Calculations on ReS₂O₉Cl in P-1 with r2SCAN+rVV10 yield an energy of formation of -1.32 eV/atom.

Calculations on SCl$_2$ in P2$_1$2$_1$2$_1$, orthorhombic with r2SCAN+rVV10 yield an energy of formation of -0.25 eV/atom.

Calculations on Ta$_2$NiSi$_2$ in C2/m, monoclinic with r²SCAN yield an energy of formation of -0.67 eV/atom.

With r²SCAN, we obtain for V$_{12}$GaSn$_3$ in Pmmm, orthorhombic an energy of formation of -0.16 eV/atom.

Calculations on CsMgVO$_4$ in P2$_1$/m, monoclinic with r²SCAN yield an energy of formation of -2.66 eV/atom.

With r2SCAN+rVV10, we obtain for LiTl2AgSe4 in I-4 an energy of formation of -0.46 eV/atom.

With r²SCAN, we obtain for ErPdSn in Pnma, orthorhombic an energy of formation of -0.97 eV/atom.

Calculations on LaPd$_7$ in Fm$\bar{3}$m, cubic with r²SCAN yield an energy of formation of -0.42 eV/atom.

Calculations on Mg$_3$Pd$_2$Sn in Cmmm, orthorhombic with r²SCAN yield an energy of formation of -0.49 eV/atom.

With r²SCAN, we obtain for PdCuAg14 in Amm2 an energy of formation of 0.01 eV/atom.

Calculations on Y$_5$Bi$_3$ in Pnma, orthorhombic with r2SCAN+rVV10 yield an energy of formation of -0.89 eV/atom.

Calculations on Pb$_3$Sn$_4$S$_8$ in C2/m, monoclinic with r2SCAN+rVV10 yield an energy of formation of -0.51 eV/atom.

With r2SCAN+U+rVV10, we obtain for Rb$_6$Mn$_2$CrCl$_{12}$ in I4/mmm, tetragonal an energy of formation of -1.98 eV/atom.

Calculations on Au$_{14}$ZnGa in Cmmm, orthorhombic with r²SCAN yield an energy of formation of -0.04 eV/atom.

With r2SCAN+rVV10, we obtain for Rb$_2$UTaS$_6$ in R$\bar{3}$m, rhombohedral an energy of formation of -1.44 eV/atom.

Calculations on Ba$_5$As$_9$ in Fdd2, orthorhombic with r2SCAN+rVV10 yield an energy of formation of -1.03 eV/atom.